First-principles data

r²SCAN gives Co₂NiSe₄ (space group Fd3̄m, #227) a reflectance (450 nm) of 47 %, a reflectance (550 nm) of 52 %, a reflectance (633 nm) of 54 % and a reflectance (650 nm) of 54 %.

r²SCAN predicts that Zn₅Zr₃ (space group Cmmm, #65) has a reflectance (450 nm) of 52 %, a reflectance (550 nm) of 52 %, a reflectance (633 nm) of 52 % and a reflectance (650 nm) of 52 %.